Task: estimate the r2SCAN+rVV10//rev-vdW-DF2 result for Al(CH3)3 adsorbed on W(110) (remark: the same calculation in rev-vdW-DF2 missed its lab check on binding energies; some starts fell apart, so it may be short-lived).
Answer: harmonic free energy of adsorption at 10 Pa and 200 °C -0.85 eV, harmonic free energy of adsorption at 10 Pa and 300 °C -0.54 eV and harmonic free energy of adsorption at 10 Pa and 400 °C -0.24 eV

Task: estimate the optB88-vdW//rev-vdW-DF2 result for CH3NCH2 surface species on a TaSi2(10-12) slab with silicon termination (remark: the same calculation in rev-vdW-DF2 missed its lab check on binding energies).
Answer: harmonic free energy of adsorption at 10 Pa and 200 °C -0.52 eV, harmonic free energy of adsorption at 10 Pa and 300 °C -0.24 eV and harmonic free energy of adsorption at 10 Pa and 400 °C 0.04 eV